## orthorhombic InKRbF5 (#47)
PBEsol results
electron band mass: 0.64 m_0

## InN (P-6m2)
r2SCAN+SOC results
DOS near EF (about ±0.2 eV): 0.104 states/eV per atom

## ScAlB2N4 (Pm)
GW (G₀W₀@r2SCAN) results
calculated bandgap energy: 3.67 eV

## tetragonal Ir3Hf2Sc (#123)
HSE06 results
DOS near EF (about ±0.2 eV): 0.393 states/eV per atom
Voigt–Reuss–Hill shear modulus: 93.33 GPa
VRH-averaged elastic modulus E: 241.7 GPa
C11: 349.2 GPa
C12: 96.20 GPa
C13: 140.0 GPa